{"formula": "MgIrGa2", "sg": "Cmcm", "xc": "DFT (r2SCAN)", "electronic density of states N(E_F) with SO coupling [per eV per atom]": 0.29}
{"formula": "La2Ni3CuP4", "sg": "P-4m2", "xc": "DFT (r2SCAN)", "5d-projected electron count per La site in the occupied bands": 2.4, "4f-projected electron count per La site in the occupied bands": 0.2, "barycentre of the filled part of the La 4f band referenced to the Fermi energy [eV]": -2.22, "3d-projected electron count per Ni site in the occupied bands": 8.8, "barycentre of the filled part of the Ni 3d band referenced to the Fermi energy [eV]": -2.36, "3d-projected electron count per Cu site in the occupied bands": 9.7}